* HgP2 [P43212]: r²SCAN shifted to the HSE06 gap refractive index at 589 nm (across c) 4.22, refractive index at 589 nm (along c) 4.30
* niobium pentaiodide [#2]: r²SCAN+rVV10 shifted to the HSE06 gap refractive index at 589 nm (at 29° from b) 2.67, refractive index at 589 nm (at 39° from c) 2.80, refractive index at 589 nm (at 49° from a) 3.02
* cobalt(III) oxide [#61]: r²SCAN+U shifted to the HSE06 gap refractive index at 589 nm (along a) 2.84, refractive index at 589 nm (along b) 2.90, refractive index at 589 nm (along c) 2.84
* Sr5Bi2O2 [#123]: r²SCAN shifted to the HSE06 gap + SOC refractive index at 589 nm (across c) 2.98, refractive index at 589 nm (along c) 3.01
* AgInGeS3 [#63]: r²SCAN shifted to the HSE06 gap refractive index at 589 nm (along a) 3.24, refractive index at 589 nm (along b) 3.49, refractive index at 589 nm (along c) 3.68
* ZnV3O8 [#45]: r²SCAN+U shifted to the HSE06 gap refractive index at 589 nm (along a) 2.28, refractive index at 589 nm (along b) 2.20, refractive index at 589 nm (along c) 2.30
* KHgAsCl6 [#149]: r²SCAN+rVV10 shifted to the HSE06 gap refractive index at 589 nm (across c) 2.05, refractive index at 589 nm (along c) 2.00
* TlCa2TaO6 [#146]: r²SCAN shifted to the HSE06 gap refractive index at 589 nm (across c) 2.16, refractive index at 589 nm (along c) 2.09